* Ca2LaNbO6 (R3), Hf substituting for Nb, 1 in 4: r²SCAN net spin moment of the cell 1 μB, largest spin moment on one atom 0.177 μB
* FeTeSe (P2/m), Br substituting for Se, 1 in 8: HSE06 net spin moment of the cell 1 μB, largest spin moment on one atom 0.485 μB
* CsBe2I5 (C2), neutral Cs vacancy, 32-atom cell: PBEsol (remark: doubtful: the moment doesn't fit the electron count, so bands are partly filled on this k-mesh) net spin moment of the cell 0.875 μB, largest spin moment on one atom 0.057 μB
* MgCu2SiS4 (Pmn21), As substituting for Si, 1 in 4: LDA (remark: doubtful) net spin moment of the cell 0.382 μB, largest spin moment on one atom 0.037 μB
* RbScIn2Cl6 (R3), neutral Sc-on-In antisite (site 2 of 2), 40-atom cell: LDA net spin moment of the cell 2 μB, largest spin moment on one atom 0.738 μB
* Rb2PdP2 (Cmcm), neutral P interstitial, 30-atom cell: r²SCAN net spin moment of the cell 1 μB, largest spin moment on one atom 0.224 μB
* BC₄CuN₄ (P4̄3m), Zn at the B position, 1 out of 4: r²SCAN net spin moment of the cell 0.999 μB, largest spin moment on one atom 0.217 μB
* Fe3Al2Si3 (P-1), Sn substituting for Al (15-fold site), 1 in 8: PBEsol net spin moment of the cell 1 μB, largest spin moment on one atom 0.186 μB
* calcium iridium oxide Ca$_{4}$IrO$_{6}$ (R$\bar{3}$c), substitutional zirconium impurity at the calcium site (Zr$_\text{Ca}$) (6-fold site), site fraction 1/16: r²SCAN net spin moment of the cell 1.999 μB, largest spin moment on one atom 0.528 μB
* MgNi2O4 (I41/amd), Ga substituting for Mg, 1 in 4: TASK net spin moment of the cell 9 μB, largest spin moment on one atom 1.042 μB
* W$_{2}$Mo$_{2}$S$_{5}$Se$_{3}$ (Cm), substitutional indium impurity at the molybdenum site (In$_\text{Mo}$) (next to 3 S and 3 Se), site fraction 1/4: rVV10 (remark: doubtful) net spin moment of the cell 0.500 μB, largest spin moment on one atom 0.208 μB
* Ga5AlN4P2 (R3), neutral P vacancy (next to 1 Al and 3 Ga), 24-atom cell: PBEsol (remark: doubtful) net spin moment of the cell 0.161 μB, largest spin moment on one atom 0.011 μB
* 2H-VSe$_{2}$, neutral selenium self-interstitial (Se$_\text{i}$), 24 atoms per supercell: LDA (remark: doubtful: the moment doesn't fit the electron count, so bands are partly filled on this k-mesh) net spin moment of the cell 2.866 μB, largest spin moment on one atom 0.582 μB
* Ga3AlSe3S (P3m1), Cl substituting for Se (site 6 of 6), 1 in 18: r2SCAN+D3(BJ) (remark: doubtful) net spin moment of the cell 0.125 μB, largest spin moment on one atom 0.011 μB
* LaMnSbO$_{6}$ (P312), neutral antimony self-interstitial (Sb$_\text{i}$), 27 atoms per supercell: TASK net spin moment of the cell 14 μB, largest spin moment on one atom 4.317 μB
* manganese palladium oxide MnPdO$_{4}$ (P$\bar{1}$), substitutional tungsten impurity at the manganese site (W$_\text{Mn}$), site fraction 1/6: r2SCAN+rVV10 (remark: doubtful: the moment doesn't fit the electron count, so bands are partly filled on this k-mesh) net spin moment of the cell 3.835 μB, largest spin moment on one atom 2.641 μB